Within r²SCAN on r²SCAN+rVV10 geometries, a surface O atom (bonded to H and 2 Al, and to Ti of the adsorbate; donating 2 H bonds to O; level with the adsorbate-free surface's top heavy atom; one of 3 alike) beside intact adsorbed TiI4 on hydroxylated α-Al2O3 (0001) facet with bridge-bonded OH at a surface concentration of 15.3/nm² (areal coverage of 0.73 per square nanometer) is found to have an initial-state Bader charge of O (no core hole) of -1.47 e, a q_Bader(O) with the core hole (hole charge included) of -0.94 e and a max–min spread in initial-state O 1s chemical shifts among like atoms of 0.23 eV. Within DFT-r2SCAN, the H_{i}-F_{O} complex in α-quartz silica (P3221) (charge 0, atom: O with 2 Si at 1.59 to 1.60 Å, 2.4 Å from the defect) is found to have a ground-state partial charge on oxygen from Bader analysis of -1.62 e and a shift in the QTAIM atomic charge of O from its value in the defect-free crystal of 0.00 e. Within DFT-r2SCAN, the H_{i}-S_{O} complex in baddeleyite-type hafnium oxide (charge -1, on the O site with 3 Hf at 2.04 to 2.14 Å, atom: O with 3 Hf at 2.01 to 2.32 Å, 2.7 Å from the defect) is found to have a ground-state partial charge on oxygen from Bader analysis of -1.29 e and a shift in the QTAIM atomic charge of O from its value in the defect-free crystal of 0.00 e.